MACE-MPA-0 (machine-learned potential) predicts that Zr4InBi in Cmmm (+2% biaxial strain in the (100) plane) has a volume of 23 Å3/atom.